According to transition-state theory on PBEsol, isolated Ni(ads) at step B (triangular microfacet) of Pd(111) (remark: the same calculation in r2SCAN+rVV10 missed its lab check on barriers; the prefactor is assumed, and may be tenfold off) has a frequency per pathway of exchange descent at the step edge at 25 °C of 2.5e+08 s⁻¹, a frequency per pathway of exchange descent at the step edge at 100 °C of 1.6e+09 s⁻¹, a frequency per pathway of exchange descent at the step edge at 250 °C of 1.3e+10 s⁻¹ and a frequency per pathway of exchange descent at the step edge at 400 °C of 4.4e+10 s⁻¹.

According to transition-state theory on r2SCAN+rVV10, isolated Mo(ads) at step B (triangular microfacet) of Ag(111) (remark: this method missed its lab check on barriers; the adatom is metastable, as it's lower once it enters or rearranges the surface; the prefactor is assumed, and may be tenfold off) has a frequency per pathway of exchange descent at the step edge at 25 °C of 1.1e+10 s⁻¹ and a frequency per pathway of exchange descent at the step edge at 100 °C of 2.8e+10 s⁻¹.

According to transition-state theory on PBEsol, a single Rh adatom at an A-type step on Rh(111) with 50% Zn in the edge row, at every other site (remark: the same calculation in r2SCAN+rVV10 missed its lab check on barriers; the added element's arrangement is assumed; the prefactor is assumed, and may be tenfold off) has a frequency per pathway of exchange descent at the step edge at 25 °C of 9.7e+08 s⁻¹, a frequency per pathway of exchange descent at the step edge at 100 °C of 5.4e+09 s⁻¹, a frequency per pathway of exchange descent at the step edge at 250 °C of 3.9e+10 s⁻¹ and a frequency per pathway of exchange descent at the step edge at 400 °C of 1.2e+11 s⁻¹.